the W2Mo2Co(010) surface (space group Cm) (t_film = 9.4 Å) was studied in GGA-PBEsol (remark: doubtful), where its surface energy equals 3.3 J/m².

Within HSE06 hybrid DFT, the (010) surface of InGaBP3 (space group Cm) (7.3 Å film) is found to have a surface energy of 0.6 J/m².

the KGdPdO3(100) surface (space group C2/m) (t_film = 12.5 Å) was studied in GGA-PBEsol, where its surface energy equals 0.7 J/m².

Within optB86b-vdW, the Y6CSe3S2(010) surface (space group C2/m) (t_film = 17.4 Å) (remark: doubtful: it includes the strain energy of another functional's geometry) is found to have a surface energy of 1.1 J/m².

the Rh2AgZn3(101) surface (space group P4/mmm) (t_film = 11.5 Å) was studied in SevenNet-0 (machine-learned potential), where its surface energy equals 1.6 J/m².

the RuFeRhGa(110) surface (space group F-43m) (t_film = 6.3 Å) was studied in WC (remark: doubtful: it includes the strain energy of another functional's geometry), where its surface energy equals 2.4 J/m².

Within HISS, the MgY2Sc(110) surface (space group P4mm) (t_film = 7.4 Å) (remark: doubtful: it includes the strain energy of another functional's geometry) is found to have a surface energy of 1.0 J/m².

the Ba2MgF6(10-10) surface (space group P-3m1) (t_film = 14.9 Å) was studied in GGA-PBEsol, where its surface energy equals 0.6 J/m².

the Ti4Mo(100) surface (space group P2_1/m) (t_film = 8.9 Å) was studied in HSE06 hybrid DFT (remark: doubtful: it includes the strain energy of another functional's geometry), where its surface energy equals 2.3 J/m².

Within EAM (force field), the CoPdNi(100) surface (space group C2/m) (t_film = 15.9 Å) is found to have a surface energy of 1.7 J/m².

The (11-20) surface of MgSc4PdCu2 (space group R-3m) (11.7 Å film) was studied in HSE06 hybrid DFT (remark: doubtful: it includes the strain energy of another functional's geometry), where its surface energy equals 1.2 J/m².

the TiCoP(001) surface (space group Pnma) (t_film = 13.5 Å) was studied in GGA-PBEsol, where its surface energy equals 3.0 J/m².

The (11-20) surface of RbK3Na2As2 (space group P3m1) (5.3 Å film) was studied in HSE06 hybrid DFT, where its surface energy equals 0.2 J/m².

the CrAl4(100) surface (space group I4/m) (t_film = 9.7 Å) was studied in r²SCAN+SOC (remark: doubtful: it includes the strain energy of another functional's geometry), where its surface energy equals 1.4 J/m².

Within DFT-LDA, the Au3Al2(100) surface (space group Pnma) (t_film = 11.9 Å) (remark: doubtful: it includes the strain energy of another functional's geometry) is found to have a surface energy of 1.5 J/m².

Within GGA-PBEsol, the MgRhIn2(001) surface (space group Cmcm) (t_film = 8.4 Å) is found to have a surface energy of 1.1 J/m².

Within r2SCAN meta-GGA, the BeHgZn3Te5(100) surface (space group Imm2) (t_film = 4.3 Å) is found to have a surface energy of 0.2 J/m².

the Ta8Mo(101) surface (space group I4/mmm) (t_film = 12.3 Å) was studied in GGA-PBEsol, where its surface energy equals 3.0 J/m².

the CoNiAl6(11-20) surface (space group R3m) (t_film = 5.5 Å) was studied in MACE-MPA-0 (machine-learned potential), where its surface energy equals 1.2 J/m².

Within GGA-PBEsol, the Sr2Cu3O5(100) surface (space group Cmmm) (t_film = 7.8 Å) is found to have a surface energy of 0.9 J/m².

Within vdW-DF-cx, the (0001) surface of Rh3In4 (space group R-3m) (7.2 Å film) (remark: doubtful: it includes the strain energy of another functional's geometry) is found to have a surface energy of 1.2 J/m².

the HfTi3C2N2(110) surface (space group P4mm) (t_film = 8.7 Å) was studied in GGA-PBEsol, where its surface energy equals 1.5 J/m².

Within r2SCAN meta-GGA, the Ti4NbGa3(100) surface (space group I4/mmm) (t_film = 6.5 Å) is found to have a surface energy of 2.0 J/m².

Within SevenNet-l3i5 (machine-learned potential), the Y2Au2Bi(100) surface (space group P4/mbm) (t_film = 11.8 Å) is found to have a surface energy of 0.7 J/m².